LAK gives ordered In$_{0.5}$Ga$_{0.5}$P$_{0.25}$Sb$_{0.375}$As$_{0.375}$ (C2, #5) (remark: doubtful: it includes the strain energy of another functional's geometry) an energy relative to the composition-weighted average of In$_2$Ga$_2$PAs$_3$ and In$_2$Ga$_2$PSb$_3$ in their Pmm2 forms of 15.32 meV per atom.